orthorhombic MnCo3Ga2 [No. 65], (110) facet, half a layer of Co termination above Ga, Co and Mn by r2SCAN -> specific surface energy 2.14 J/m^2
monoclinic HfO2, Fe interstitial migration, neutral, unpaired electrons: 2 by HSE06 (remark: this method missed its lab check) -> ΔEm for migration in the (1 0 0) plane 2.48 eV
orthorhombic BaUO4 [No. 57], (001) facet, half a layer of BaO termination above O, from the bulk band edges by r2SCAN -> ionization energy 4.56 eV
Cu3Al [Pmmn], dilute Ge solute by r2SCAN (remark: it replaces Al) -> solution energy referenced to the solute chemical potential at saturation 0.23 eV, change in volume on solute incorporation 1.3 Å³ per solute atom
zinc-blende AlAs [F-43m], Si on Al's site next to a vacancy of Al by HSE06 (remark: Si_Al–v_Al can rearrange into a lower defect; another spin is within 0.1 eV) -> total magnetic moment in charge state +1 1 μ_B, total magnetic moment in charge state 0 2 μ_B
rhombohedral Ho2Zn17 [No. 166], (10-11) facet, Zn termination above 2 Zn by r2SCAN -> electron work function 4.25 eV
monoclinic BaSb2F8 [No. 12], (11-1) facet, F termination above 2 F, from the bulk band edges by HSE06 -> ionization energy 7.70 eV
Cu2MgSiS4 [Pmn21], S vacancy, site 2a at 0 0.36 0.89 by r2SCAN with HSE06 band edges (remark: further charges may be stable) -> (+2/0) transition level above the valence band 0.49 eV, (+2/0) transition level below the conduction band 2.57 eV, (0/-1) acceptor level above the valence band 2.25 eV, (0/-1) acceptor level below the conduction band 0.81 eV, (-1/-2) double acceptor level above the valence band 2.70 eV, (-1/-2) double acceptor level below the conduction band 0.37 eV
Y2PtSn [P21/m], (10-1) surface, ending in Sn over Y by r2SCAN -> electron work function 3.96 eV
tetragonal La5Ag4Zn [No. 123], (001) facet, La termination above Ag, La, Ag, La and Ag by r2SCAN -> electron work function 2.99 eV
orthorhombic CuGeO3 [No. 51], V(Cu)⁰ center, Cu-rich by r2SCAN+rVV10 -> formation energy before relaxation 4.53 eV, change in net magnetic moment 1 μ_B
monoclinic KBe2B3O7 [No. 15], (001) facet, O termination above Be, from the bulk band edges by HSE06 -> conduction band minimum below the vacuum level 0.61 eV
orthorhombic BaTi2O5 [No. 62], (010) facet, BaTi2O5 termination above BaTi2O5 by r2SCAN -> filled surface-state level above Ev 0.30 eV, tensile surface stress τ averaged over in-plane directions 1.5 N/m
Li3AlF6 [Pna21], Be on Al's site, in the growth that favours it most by r2SCAN with HSE06 band edges (remark: further charges may be stable) -> formation energy (EF = Eg/2) -0.56 eV
orthorhombic LaTaO4 [No. 36], La(i) center, under the most favorable growth conditions for the defect by r2SCAN with HSE06 band edges (remark: further charges may be stable; The perfect crystal gains by a distortion that a defect or a carrier set off in another calculation, so it is probably unstable at 0 K, and these numbers are for the undistorted form) -> formation energy (charge +3, Fermi level at VBM) -8.06 eV
orthorhombic Ho3Co2Ge3 [No. 63], (100) facet, Ho3Co2Ge3 termination above Ho3Co2Ge3 by r2SCAN -> electron work function 3.94 eV
PbAs2O6 [P-31m], Tl on Pb's site, in the growth that favours it most by r2SCAN with HSE06 band edges -> formation energy (charge +1, Fermi level at VBM) -0.32 eV, formation energy (charge 0, Fermi level at VBM) 0.69 eV, formation energy (charge -1, Fermi level at VBM) 2.12 eV
monoclinic Pb4O(BO3)(PO4) [No. 14], hole trapped by its own lattice distortion by r2SCAN -> self-trapping energy EST 0.51 eV, level energy relative to the VBM (E − E_VBM) 1.50 eV, lattice distortion energy 0.99 eV, hopping barrier 0.21 eV
wurtzite ZnO [P63mc], N on O's site, in the growth that favours it most by r2SCAN with HSE06 band edges -> formation energy (EF = Eg/2) 2.41 eV
fluorite-type PtSn2, dilute-limit Mo incorporation by r2SCAN (remark: it replaces Pt) -> solution energy referenced to the solute chemical potential at saturation 0.87 eV, change in volume on solute incorporation -5.0 Å³ per solute atom, binding energy Eb of the most strongly bound adjacent solute–vacancy pair -0.56 eV
tetragonal La10Se19 [No. 86], F(Se) center, 2a site at (0.25, 0.25, 0.25) by r2SCAN+rVV10 with HSE06 band edges (remark: further charges may be stable) -> number of unpaired spins in charge state +1 0.00, number of unpaired spins in charge state 0 1
ScTaN2 [P63/mmc], (0001) surface, ending in half a plane of Sc over N by r2SCAN -> tensile surface stress τ averaged over in-plane directions 0.3 N/m
monoclinic ordered Hf0.5Zr0.5O2 [No. 7], Mg(Hf)-Ti(Hf), ordered alloy by PBE0 (remark: the host may rearrange around Mg_Hf–Ti_Hf(+1)) -> (+1/0) donor level above the valence band 1.16 eV
monoclinic LiAlSi2O6 [No. 15], Mg(Al) center by r2SCAN with HSE06 band edges (remark: further charges may be stable) -> ZPL energy for electron capture by the 0 charge state 5.64 eV, relaxation energy for electron capture in charge state 0 1.56 eV, mean energy of the phonons coupled to electron capture by a center of charge 0 83 meV, lower limit of the Huang-Rhys parameter for electron capture at q = 0 18.7, classical barrier for nonradiative electron capture in the 0 charge state 2.65 eV, luminescence band maximum for radiative capture of an electron by the defect with charge 0 4.07 eV
double perovskite Sr2NdBiO6, (001) facet, O termination above 2 Sr, from the bulk band edges by HSE06 (remark: 4f levels left out) -> ionization energy 5.45 eV
orthorhombic PbB4O7 [No. 31], N(O) center, Wyckoff site 4b, x = 0.22, y = 0.87, z = 0.32, growth conditions minimizing the defect formation energy by r2SCAN with HSE06 band edges -> formation energy (charge +2, Fermi level at VBM) 1.75 eV, formation energy (charge 0, Fermi level at VBM) 2.08 eV, formation energy (charge -1, Fermi level at VBM) 3.69 eV
tetragonal KAgO [No. 139], C(O) center by r2SCAN with HSE06 band edges -> number of unpaired spins in charge state +2 0.00, number of unpaired spins in charge state +1 1, number of unpaired spins in charge state 0 2, number of unpaired spins in charge state -1 1
Li4Ca2MgSi2N6 [C2/m], P on Si's site, in the growth that favours it most by r2SCAN with HSE06 band edges (remark: further charges may be stable) -> formation energy (charge +1, Fermi level at VBM) -1.68 eV, formation energy (charge -1, Fermi level at VBM) 5.42 eV
orthorhombic Y2RuIrGa [No. 44], (011) facet, Ir termination above Y and, on the other side, Ga termination above Ru by r2SCAN -> γ_avg 1.46 J/m^2, mean surface stress (fxx + fyy)/2 (tension positive) 0.8 N/m
tetragonal AgCuIn2S4 [No. 82] by r2SCAN -> Cu–S nearest-neighbor distance 2.32 Å, In–S nearest-neighbor distance 2.48 Å, Ag–S nearest-neighbor distance 2.54 Å
orthorhombic YHf2Sn [No. 63], (110) facet, Y termination above Hf and, on the other side, Sn termination above Hf by r2SCAN -> γ_avg 1.78 J/m^2, mean surface stress (fxx + fyy)/2 (tension positive) 1.4 N/m
tetragonal Pt5InP [No. 123], dilute-limit Ba incorporation by r2SCAN (remark: it replaces In; with a chemical potential of -2.02 eV for the replaced atom) -> impurity solution energy relative to its pure element -0.13 eV